Relaxed structures from a DFT study of a Ga vacancy near the interface of SiO2 on the polar faces of GaN

They can include metastable forms and reference structures, such as a clean host or a free molecule. Learned potentials proposed many of the starting structures, and made any amorphous part.

A periodic cell (Ga78H6N75O73Si33, charge +1), relaxed in r2SCAN:
265
Lattice="11.4786 0 0 -0.4415 11.4701 0 0.483 -0.349 25.1699" pbc="T T T"
N 8.597 7.208 0.504
N 5.623 7.91 0.468
N 9.431 4.17 0.669
N 6.261 4.926 0.7
N 0.188 6.501 0.699
N 1.079 3.447 0.847
N 3.212 5.92 0.83
N 4.154 9.902 0.846
N 7.781 10.376 0.835
N 4.636 10.915 0.841
N 1.978 0.314 0.885
N 10.394 1.16 0.888
N 7.227 1.93 0.854
N 10.795 9.561 0.853
N 4.116 2.774 0.958
Ga 8.073 5.444 1.255
Ga 10.334 7.737 1.307
Ga 7.213 8.53 1.307
Ga 9.067 2.439 1.425
Ga 11.186 4.761 1.358
Ga 5.039 6.338 1.395
Ga 7.031 0.182 1.533
Ga 0.635 1.654 1.504
Ga 5.914 3.233 1.5
Ga 2.783 4.138 1.459
Ga 1.846 7.345 1.472
Ga 1.208 9.812 1.474
Ga 9.568 10.861 1.52
Ga 3.509 1.11 1.606
N 8.104 5.505 3.236
N 11.19 4.736 3.318
N 5.04 6.29 3.327
N 10.301 7.786 3.284
N 7.23 8.549 3.263
N 6.795 0.147 3.393
N 3.712 0.938 3.45
N 0.638 1.689 3.423
N 8.996 2.439 3.369
N 5.917 3.219 3.412
N 2.817 4.012 3.383
N 1.919 7.053 3.419
N 1.05 10.096 3.425
N 9.455 10.852 3.433
N 4.134 9.339 3.456
Ga 1.044 3.494 4.019
Ga 9.421 4.251 3.97
Ga 6.36 5.035 3.994
Ga 3.268 5.811 4.004
Ga 0.152 6.526 3.987
Ga 8.544 7.276 3.95
Ga 5.437 8.096 3.976
Ga 10.783 9.549 4.023
Ga 7.686 10.3 4.021
Ga 4.575 11.054 4.048
Ga 1.917 0.376 4.076
Ga 10.334 1.178 4.05
Ga 7.237 1.947 4.051
Ga 4.143 2.75 4.071
Ga 2.416 8.844 4.051
N 9.41 4.252 5.922
N 6.351 5.015 5.94
N 3.283 5.783 5.944
N 0.153 6.529 5.942
N 8.543 7.287 5.916
N 1.929 0.408 6.003
N 10.328 1.18 5.992
N 7.222 1.939 5.971
N 4.128 2.727 5.995
N 1.038 3.479 5.952
N 5.488 8.054 5.963
N 2.376 8.846 6.015
N 10.771 9.572 5.966
N 7.675 10.335 5.961
N 4.594 11.133 6.001
Ga 6.803 0.15 6.62
Ga 3.697 0.923 6.611
Ga 0.626 1.699 6.626
Ga 8.987 2.468 6.583
Ga 5.911 3.243 6.605
Ga 2.792 4.024 6.594
Ga 11.179 4.744 6.573
Ga 8.097 5.521 6.623
Ga 5.037 6.288 6.623
Ga 1.943 7.049 6.564
Ga 10.299 7.8 6.59
Ga 7.232 8.552 6.625
Ga 4.161 9.324 6.613
Ga 1.045 10.092 6.648
Ga 9.449 10.84 6.603
N 8.967 2.46 8.512
N 5.893 3.243 8.544
N 2.764 4.032 8.525
N 11.168 4.732 8.512
N 1.963 7.049 8.49
N 10.294 7.808 8.535
N 9.468 10.836 8.546
N 6.813 0.153 8.566
N 3.683 0.924 8.551
N 0.639 1.692 8.584
N 8.075 5.514 8.591
N 5.036 6.283 8.582
N 7.244 8.568 8.586
N 4.173 9.327 8.592
N 1.047 10.105 8.614
Ga 10.302 1.183 9.097
Ga 4.091 2.749 9.098
Ga 0.192 6.538 9.055
Ga 7.207 1.956 9.184
Ga 1.023 3.503 9.202
Ga 9.409 4.226 9.188
Ga 3.26 5.791 9.222
Ga 8.55 7.29 9.25
Ga 2.38 8.805 9.182
Ga 7.711 10.351 9.225
Ga 4.587 11.144 9.156
Ga 1.954 0.405 9.255
Ga 6.305 5.001 9.29
Ga 5.501 8.04 9.255
Ga 10.773 9.554 9.255
N 0.252 6.54 10.923
N 10.295 1.19 10.995
N 4.021 2.783 10.974
N 7.165 1.961 11.128
N 9.392 4.201 11.131
N 3.27 5.791 11.139
N 2.412 8.815 11.131
N 4.564 11.173 11.12
N 0.959 3.495 11.214
N 8.542 7.273 11.225
N 7.766 10.376 11.165
N 1.969 0.422 11.332
N 6.245 4.975 11.304
N 5.516 8.064 11.278
N 10.809 9.491 11.257
Ga 4.166 9.368 11.523
Ga 0.535 1.66 11.594
Ga 6.824 0.163 11.749
Ga 5.758 3.135 11.748
Ga 11.134 4.869 11.66
Ga 10.378 7.617 11.719
Ga 3.794 1.066 11.766
Ga 8.956 2.411 11.758
Ga 2.774 4.035 11.826
Ga 8.049 5.457 11.819
Ga 1.932 7.018 11.832
Ga 9.554 10.888 11.776
Ga 7.299 8.624 11.932
Ga 1.099 10.035 11.924
Ga 4.937 6.293 12.024
O 10.65 6.038 13.127
O 4.905 2.035 13.204
H 2.766 3.957 13.348
H 1.738 6.888 13.339
O 10.76 0.058 13.359
O 6.097 11.169 13.446
O 8.857 1.895 13.492
O 8.187 5.3 13.609
O 7.437 8.9 13.735
O 1.372 9.624 13.652
O 4.733 6.42 13.851
Si 9.611 5.554 14.296
Si 9.703 0.818 14.354
Si 6.974 10.278 14.46
Si 4.945 2.402 14.804
O 6.025 3.624 14.906
Si 2.291 9.465 14.942
O 3.443 10.628 14.868
O 10.124 4.196 14.987
O 8.278 11.136 14.962
O 3.061 8.048 15.09
Si 3.873 6.65 15.202
O 3.482 2.846 15.325
O 2.793 5.425 15.403
O 9.607 6.774 15.364
O 10.519 1.615 15.513
O 5.437 1.149 15.681
O 0.953 3.426 15.719
O 5.931 10.104 15.712
Si 4.631 11.052 15.895
Si 10.857 3.136 15.958
Si 2.468 3.939 15.959
O 7.329 5.778 16.09
Si 6.739 4.256 16.217
O 1.401 9.697 16.26
Si 8.463 6.892 16.485
O 4.744 6.726 16.617
O 7.858 3.22 16.75
O 8.055 8.457 16.665
O 10.293 9.927 16.728
O 5.585 4.37 17.359
Si 0.274 9.589 17.37
Si 8.855 9.649 17.424
O 4.054 10.907 17.4
O 10.318 3.302 17.502
O 2.633 3.952 17.554
O 7.895 10.925 17.68
Si 5.21 5.853 17.921
O 9.04 6.452 17.934
O 0.241 8.072 17.983
Si 8.794 3.14 18.079
O 0.64 10.709 18.506
O 6.531 6.34 18.789
Si 4.725 -0.019 18.892
O 8.57 1.748 18.873
Si 2.641 4.805 18.906
O 9.284 9.22 18.945
Si 7.857 0.306 18.974
O 3.983 5.72 18.97
O 1.34 5.774 19.003
O 6.267 0.418 19.067
O 8.324 4.294 19.128
Si 8.082 5.899 19.117
O 3.83 1.29 19.221
Si 0.83 7.285 19.267
O 2.137 8.15 19.679
O 3.903 10.195 19.871
Si 0.962 -0.177 20.011
O 2.672 3.67 20.055
O 1.443 1.352 20.212
Si 2.897 2.09 20.287
Si 9.26 10.073 20.318
O 7.886 10.955 20.335
O 8.585 6.524 20.523
O 11.185 7.212 20.453
Si 2.691 9.374 20.549
O 10.468 11.13 20.493
O 1.485 10.382 20.95
Si 9.784 7.351 21.234
O 9.344 8.908 21.422
O 3.636 2.02 21.73
O 3.195 8.73 21.943
O 5.603 0.308 22.026
Si 4.787 1.528 22.734
Ga 5.9 10.315 22.679
O 9.884 6.813 22.799
O 5.697 8.562 22.985
O 0.989 7.606 23.184
Si 2.359 8.421 23.286
O 5.635 2.766 23.401
O 8.417 4.124 23.533
O 11.117 4.552 23.519
O 7.353 6.412 23.493
O 10.026 2.133 23.597
O 2.419 5.096 23.594
O 1.34 0.789 23.672
O 5.107 5.851 23.659
O 7.183 10.981 23.737
O 8.311 8.605 23.835
O 9.87 10.645 23.765
Ga 6.658 4.282 23.931
Ga 0.751 5.914 23.894
Si 8.784 7.074 23.945
Si 6.018 7.3 23.94
O 3.982 0.732 23.964
Si 9.881 3.669 24.014
O 2.159 9.869 23.997
Ga 11.059 0.784 24.1
O 3.355 7.531 24.243
Si 8.45 10.139 24.25
Si 2.564 -0.009 24.295
Si 3.577 5.902 24.297
H 7.706 1.533 25
H 1.59 3.085 24.992
H 11.286 9.297 25.004
H 4.638 2.386 25.109

A periodic cell (Ga78H6N75O73Si33, net moment 1 μB), relaxed in r2SCAN:
265
Lattice="11.4786 0 0 -0.4415 11.4701 0 0.483 -0.349 25.1699" pbc="T T T"
N 5.07 10.795 0.32
N 8.606 7.178 0.509
N 5.627 7.889 0.506
N 9.427 4.159 0.692
N 6.252 4.899 0.726
N 0.193 6.502 0.72
N 3.975 10.91 0.698
N 7.861 10.343 0.811
N 1.869 0.338 0.904
N 10.366 1.164 0.908
N 7.225 1.917 0.857
N 1.064 3.454 0.869
N 3.205 5.909 0.853
N 10.812 9.544 0.888
N 4.087 2.726 1.012
Ga 8.062 5.429 1.266
Ga 10.333 7.731 1.317
Ga 7.213 8.531 1.298
Ga 7.018 0.115 1.449
Ga 9.041 2.427 1.441
Ga 11.18 4.763 1.371
Ga 5.037 6.327 1.411
Ga 0.602 1.669 1.526
Ga 5.891 3.195 1.506
Ga 2.78 4.115 1.475
Ga 1.859 7.367 1.483
Ga 1.215 9.825 1.482
Ga 9.587 10.855 1.536
Ga 3.499 0.999 1.616
N 6.787 0.136 3.346
N 11.178 4.737 3.336
N 8.093 5.5 3.251
N 5.032 6.284 3.346
N 10.292 7.782 3.3
N 7.228 8.547 3.265
N 0.616 1.696 3.45
N 8.983 2.439 3.388
N 5.901 3.208 3.424
N 2.802 4.015 3.405
N 1.912 7.057 3.438
N 1.042 10.098 3.445
N 3.68 0.935 3.487
N 4.124 9.342 3.463
N 9.451 10.852 3.452
Ga 7.219 1.924 4.032
Ga 1.032 3.496 4.03
Ga 9.409 4.248 3.977
Ga 6.348 5.023 3.996
Ga 3.259 5.811 4.009
Ga 0.146 6.527 3.993
Ga 8.533 7.275 3.951
Ga 5.428 8.101 3.961
Ga 10.776 9.546 4.027
Ga 7.67 10.305 4.004
Ga 4.567 11.057 4.021
Ga 1.899 0.381 4.09
Ga 10.319 1.178 4.06
Ga 4.122 2.739 4.068
Ga 2.413 8.851 4.052
N 9.401 4.25 5.934
N 6.343 5.01 5.949
N 8.534 7.284 5.925
N 1.914 0.408 6.024
N 10.316 1.179 6.007
N 7.211 1.932 5.967
N 4.118 2.726 6.005
N 1.028 3.48 5.969
N 3.274 5.782 5.957
N 0.145 6.528 5.956
N 5.481 8.051 5.965
N 2.367 8.846 6.027
N 10.761 9.569 5.978
N 7.665 10.335 5.957
N 4.589 11.134 6
Ga 6.793 0.147 6.614
Ga 3.69 0.919 6.604
Ga 0.614 1.699 6.631
Ga 8.972 2.464 6.579
Ga 5.902 3.235 6.599
Ga 2.785 4.023 6.596
Ga 11.17 4.744 6.577
Ga 8.087 5.519 6.622
Ga 5.031 6.287 6.618
Ga 1.937 7.05 6.564
Ga 10.29 7.797 6.591
Ga 7.223 8.553 6.617
Ga 4.156 9.326 6.599
Ga 1.036 10.09 6.649
Ga 9.437 10.837 6.598
N 8.958 2.459 8.515
N 5.887 3.239 8.546
N 2.758 4.03 8.533
N 11.161 4.731 8.521
N 1.957 7.047 8.496
N 10.287 7.806 8.542
N 9.46 10.833 8.549
N 6.807 0.151 8.569
N 3.677 0.922 8.554
N 0.63 1.692 8.595
N 8.068 5.512 8.597
N 5.03 6.28 8.585
N 7.238 8.567 8.586
N 4.167 9.325 8.593
N 1.04 10.103 8.622
Ga 10.293 1.181 9.094
Ga 4.085 2.746 9.095
Ga 0.187 6.537 9.053
Ga 4.582 11.141 9.149
Ga 1.948 0.403 9.249
Ga 7.2 1.954 9.181
Ga 1.017 3.503 9.201
Ga 9.402 4.224 9.186
Ga 3.255 5.79 9.221
Ga 8.542 7.288 9.246
Ga 5.495 8.039 9.247
Ga 2.375 8.804 9.177
Ga 7.704 10.349 9.221
Ga 6.298 4.998 9.286
Ga 10.765 9.553 9.253
N 0.248 6.539 10.923
N 10.288 1.188 10.995
N 4.017 2.781 10.976
N 7.161 1.959 11.13
N 9.388 4.199 11.132
N 3.265 5.789 11.142
N 2.407 8.812 11.131
N 4.56 11.17 11.121
N 0.956 3.494 11.218
N 8.537 7.27 11.227
N 7.763 10.374 11.164
N 1.965 0.42 11.334
N 6.241 4.972 11.306
N 5.512 8.062 11.278
N 10.805 9.49 11.261
Ga 4.161 9.364 11.514
Ga 0.531 1.659 11.588
Ga 6.819 0.16 11.744
Ga 5.754 3.132 11.745
Ga 11.13 4.867 11.655
Ga 10.373 7.617 11.712
Ga 3.788 1.062 11.761
Ga 8.952 2.41 11.755
Ga 2.77 4.032 11.826
Ga 8.044 5.454 11.816
Ga 1.927 7.017 11.831
Ga 9.55 10.887 11.773
Ga 7.295 8.622 11.928
Ga 1.096 10.034 11.922
Ga 4.935 6.292 12.02
O 10.651 6.035 13.124
O 4.903 2.031 13.207
H 2.765 3.954 13.349
H 1.733 6.892 13.338
O 10.764 0.061 13.356
O 6.108 11.18 13.448
O 8.866 1.904 13.495
O 8.189 5.293 13.608
O 7.442 8.903 13.73
O 1.378 9.634 13.654
O 4.738 6.417 13.851
Si 9.613 5.552 14.292
Si 9.71 0.822 14.351
Si 6.983 10.282 14.456
Si 4.95 2.398 14.805
O 6.029 3.622 14.902
Si 2.296 9.467 14.943
O 3.451 10.628 14.874
O 10.132 4.199 14.986
O 8.287 11.139 14.958
O 3.066 8.049 15.083
Si 3.877 6.651 15.2
O 3.489 2.847 15.329
O 2.797 5.426 15.402
O 9.608 6.777 15.354
O 10.528 1.617 15.511
O 5.44 1.148 15.687
O 0.96 3.427 15.719
O 5.942 10.103 15.706
Si 4.642 11.048 15.899
Si 10.864 3.139 15.957
Si 2.475 3.941 15.961
O 7.326 5.79 16.079
Si 6.744 4.265 16.207
O 1.411 9.692 16.263
Si 8.467 6.897 16.478
O 4.746 6.73 16.615
O 7.87 3.237 16.737
O 8.067 8.462 16.663
O 10.309 9.923 16.733
O 5.592 4.376 17.351
Si 0.289 9.586 17.381
Si 8.869 9.651 17.429
O 4.079 10.885 17.405
O 10.325 3.308 17.499
O 2.64 3.957 17.554
O 7.905 10.927 17.67
Si 5.219 5.858 17.918
O 9.047 6.447 17.921
O 0.261 8.069 17.993
Si 8.799 3.148 18.072
O 0.66 10.708 18.51
O 6.541 6.346 18.777
Si 4.741 -0.032 18.898
O 8.57 1.754 18.852
Si 2.655 4.801 18.913
O 9.299 9.22 18.946
Si 7.872 0.305 18.971
O 3.996 5.719 18.97
O 1.357 5.772 19.011
O 6.28 0.411 19.077
O 8.328 4.3 19.122
Si 8.091 5.907 19.113
O 3.844 1.286 19.187
Si 0.849 7.285 19.283
O 2.157 8.148 19.69
O 3.905 10.198 19.884
Si 0.985 -0.182 20.021
O 2.697 3.66 20.052
O 1.477 1.344 20.215
Si 2.933 2.079 20.279
Si 9.279 10.077 20.322
O 7.926 10.974 20.317
O 8.596 6.536 20.51
O 11.198 7.201 20.458
O 10.491 11.131 20.492
Si 2.709 9.365 20.577
O 1.496 10.37 20.96
Si 9.796 7.346 21.242
O 9.376 8.909 21.421
O 3.71 2.002 21.694
O 3.188 8.71 21.969
O 5.595 0.242 22.232
Si 4.779 1.526 22.795
O 9.882 6.773 22.788
O 5.716 8.535 23.031
Ga 5.925 10.31 22.995
O 0.973 7.613 23.21
Si 2.342 8.436 23.317
O 5.632 2.775 23.431
O 7.349 6.386 23.515
O 10.01 2.119 23.61
O 8.421 4.121 23.554
O 11.123 4.537 23.551
O 2.416 5.106 23.604
O 7.46 11.02 23.577
O 1.312 0.833 23.652
O 5.094 5.853 23.688
O 8.358 8.57 23.823
O 10.05 10.554 23.81
Ga 0.749 5.914 23.92
O 3.882 0.834 24.006
Si 9.881 3.655 24.04
Ga 6.66 4.278 23.961
Si 8.792 7.031 23.952
Si 6.022 7.282 23.994
O 2.13 9.904 23.984
Ga 11.05 0.778 24.122
Si 8.59 10.096 24.229
Si 2.503 0.022 24.322
Si 3.568 5.91 24.325
O 3.329 7.539 24.279
H 7.723 1.553 25.002
H 1.575 3.08 25.015
H 11.294 9.301 25.041
H 4.589 2.335 25.164

A periodic cell (Ga78H6N75O73Si33, net moment 1 μB), relaxed in r2SCAN:
265
Lattice="11.4786 0 0 -0.4415 11.4701 0 0.483 -0.349 25.1699" pbc="T T T"
N 8.591 7.176 0.512
N 5.596 7.888 0.468
N 9.425 4.144 0.686
N 6.251 4.896 0.718
N 0.182 6.485 0.709
N 3.196 5.895 0.842
N 7.767 10.35 0.833
N 4.618 11.226 0.8
N 1.957 0.285 0.896
N 10.38 1.138 0.917
N 7.228 1.906 0.879
N 1.068 3.423 0.861
N 10.781 9.54 0.875
N 4.1 2.728 0.999
Ga 8.061 5.419 1.26
Ga 10.322 7.718 1.31
Ga 7.174 8.518 1.296
Ga 9.05 2.411 1.443
Ga 11.181 4.74 1.361
Ga 5.027 6.323 1.393
Ga 6.95 0.125 1.516
Ga 0.637 1.624 1.514
Ga 5.9 3.2 1.509
Ga 2.781 4.098 1.466
Ga 1.848 7.348 1.471
Ga 1.201 9.796 1.476
Ga 9.538 10.836 1.528
Ga 3.574 0.981 1.6
N 8.095 5.491 3.246
N 11.182 4.725 3.327
N 5.03 6.28 3.333
N 10.292 7.771 3.294
N 7.221 8.537 3.264
N 6.794 0.138 3.407
N 0.626 1.677 3.437
N 8.99 2.43 3.39
N 5.906 3.204 3.428
N 2.805 4.003 3.397
N 1.913 7.047 3.428
N 1.04 10.086 3.435
N 9.445 10.837 3.447
N 3.694 0.926 3.479
N 4.129 9.345 3.452
Ga 8.531 7.266 3.945
Ga 1.035 3.481 4.019
Ga 9.413 4.24 3.973
Ga 6.347 5.021 3.991
Ga 3.259 5.8 4
Ga 0.147 6.516 3.985
Ga 5.424 8.095 3.96
Ga 2.416 8.842 4.04
Ga 10.775 9.536 4.021
Ga 7.671 10.293 4.017
Ga 4.571 11.053 4.046
Ga 1.913 0.368 4.078
Ga 10.325 1.164 4.051
Ga 7.228 1.928 4.05
Ga 4.126 2.73 4.066
N 9.403 4.244 5.93
N 6.343 5.006 5.945
N 3.275 5.773 5.949
N 0.146 6.52 5.948
N 8.534 7.277 5.92
N 1.919 0.399 6.015
N 10.319 1.17 6
N 7.215 1.931 5.98
N 4.119 2.719 6.003
N 1.029 3.47 5.96
N 5.479 8.045 5.963
N 2.37 8.838 6.017
N 10.763 9.561 5.972
N 7.667 10.325 5.967
N 4.588 11.126 6.015
Ga 6.796 0.141 6.617
Ga 3.689 0.914 6.607
Ga 0.617 1.689 6.623
Ga 8.979 2.458 6.579
Ga 5.902 3.233 6.6
Ga 2.785 4.015 6.59
Ga 11.172 4.735 6.57
Ga 8.088 5.512 6.618
Ga 5.03 6.281 6.615
Ga 1.938 7.042 6.557
Ga 10.29 7.79 6.585
Ga 7.223 8.543 6.618
Ga 4.155 9.317 6.605
Ga 1.038 10.082 6.642
Ga 9.441 10.829 6.598
N 8.961 2.453 8.514
N 5.886 3.235 8.546
N 2.757 4.024 8.527
N 11.162 4.725 8.515
N 1.957 7.041 8.489
N 10.287 7.8 8.537
N 9.462 10.827 8.548
N 6.808 0.146 8.571
N 3.676 0.917 8.554
N 0.631 1.685 8.589
N 8.069 5.506 8.593
N 5.029 6.275 8.582
N 7.238 8.559 8.586
N 4.167 9.318 8.595
N 1.04 10.097 8.616
Ga 0.187 6.531 9.048
Ga 10.295 1.175 9.092
Ga 4.084 2.742 9.093
Ga 4.581 11.136 9.148
Ga 1.947 0.397 9.247
Ga 7.201 1.95 9.178
Ga 1.017 3.496 9.197
Ga 9.403 4.219 9.183
Ga 3.254 5.784 9.217
Ga 8.543 7.282 9.244
Ga 5.495 8.033 9.247
Ga 2.373 8.797 9.176
Ga 10.766 9.547 9.249
Ga 7.705 10.343 9.22
Ga 6.298 4.994 9.283
N 0.247 6.534 10.919
N 10.288 1.184 10.992
N 4.015 2.777 10.972
N 7.16 1.956 11.127
N 9.387 4.195 11.13
N 3.264 5.785 11.137
N 2.406 8.808 11.129
N 4.559 11.166 11.12
N 0.954 3.488 11.215
N 8.536 7.266 11.223
N 7.763 10.369 11.162
N 1.963 0.416 11.331
N 6.239 4.969 11.303
N 5.511 8.058 11.276
N 10.804 9.485 11.257
Ga 4.16 9.36 11.512
Ga 0.529 1.653 11.589
Ga 6.818 0.157 11.74
Ga 5.753 3.129 11.742
Ga 11.129 4.863 11.653
Ga 10.373 7.612 11.71
Ga 3.787 1.058 11.758
Ga 8.951 2.406 11.752
Ga 2.769 4.028 11.821
Ga 8.043 5.451 11.813
Ga 1.926 7.012 11.827
Ga 9.55 10.883 11.771
Ga 7.295 8.618 11.925
Ga 1.094 10.029 11.919
Ga 4.933 6.288 12.016
O 10.647 6.036 13.121
O 4.902 2.032 13.202
H 2.762 3.952 13.344
H 1.731 6.888 13.334
O 10.762 0.06 13.353
O 6.106 11.177 13.443
O 8.862 1.9 13.491
O 8.184 5.297 13.606
O 7.438 8.899 13.728
O 1.369 9.63 13.651
O 4.734 6.423 13.846
Si 9.707 0.819 14.348
Si 9.609 5.554 14.289
Si 6.98 10.279 14.452
Si 4.946 2.401 14.8
O 6.022 3.628 14.898
Si 2.29 9.47 14.939
O 3.446 10.63 14.863
O 10.127 4.197 14.978
O 8.285 11.134 14.953
O 3.059 8.052 15.082
Si 3.871 6.653 15.194
O 3.484 2.847 15.323
O 2.79 5.428 15.387
O 9.605 6.775 15.356
O 10.522 1.615 15.509
O 5.439 1.149 15.678
O 0.954 3.426 15.709
O 5.936 10.102 15.7
Si 2.468 3.944 15.949
Si 4.637 11.05 15.888
Si 10.859 3.138 15.951
O 7.32 5.795 16.077
Si 6.737 4.27 16.204
O 1.404 9.7 16.259
Si 8.462 6.9 16.477
O 4.738 6.731 16.609
O 7.864 3.242 16.731
O 8.062 8.465 16.658
O 10.301 9.93 16.729
O 5.585 4.378 17.348
Si 0.28 9.594 17.376
Si 8.86 9.656 17.427
O 4.069 10.892 17.392
O 10.319 3.312 17.493
O 2.631 3.968 17.541
O 7.894 10.93 17.665
Si 5.209 5.86 17.915
O 9.038 6.454 17.923
O 0.251 8.077 17.988
Si 8.792 3.152 18.066
O 0.651 10.713 18.507
O 8.562 1.759 18.844
O 6.531 6.348 18.775
Si 4.73 -0.025 18.885
Si 2.64 4.811 18.9
O 9.29 9.225 18.943
Si 7.862 0.31 18.965
O 3.983 5.726 18.963
O 1.34 5.78 19
O 6.269 0.419 19.065
O 8.321 4.303 19.117
Si 8.081 5.91 19.113
O 3.827 1.289 19.173
Si 0.831 7.29 19.279
O 2.139 8.149 19.696
O 3.893 10.196 19.859
Si 0.975 -0.177 20.017
O 2.673 3.667 20.035
O 1.461 1.351 20.206
Si 2.917 2.088 20.262
Si 9.265 10.081 20.321
O 7.917 10.984 20.311
O 8.582 6.534 20.514
O 11.178 7.207 20.452
O 10.483 11.129 20.495
Si 2.7 9.374 20.566
O 1.492 10.381 20.956
Si 9.779 7.352 21.243
O 9.353 8.912 21.421
O 3.696 2.028 21.673
O 3.196 8.729 21.959
O 5.529 0.207 22.17
Si 4.764 1.512 22.758
O 9.873 6.79 22.794
O 5.731 8.442 22.926
Ga 5.774 10.236 22.966
O 0.98 7.581 23.174
Si 2.341 8.412 23.294
O 5.638 2.74 23.409
O 8.409 4.082 23.545
O 11.103 4.532 23.535
O 7.354 6.347 23.517
O 10.011 2.105 23.607
O 2.406 5.076 23.6
O 1.284 0.78 23.682
O 5.092 5.803 23.675
O 7.269 10.97 23.66
O 8.31 8.56 23.84
O 9.915 10.576 23.804
Ga 0.742 5.894 23.907
O 3.852 0.844 23.971
Si 9.872 3.639 24.033
Ga 6.652 4.25 23.951
Si 8.777 7.031 23.956
Si 6.016 7.244 23.954
O 2.102 9.872 23.968
Ga 11.021 0.75 24.133
O 3.335 7.512 24.245
Si 8.468 10.098 24.245
Si 2.51 -0.01 24.308
Si 3.564 5.881 24.309
H 7.708 1.517 25.025
H 1.581 3.053 25.007
H 11.266 9.289 25.027
N 4.851 10.323 24.971
H 4.611 2.337 25.15
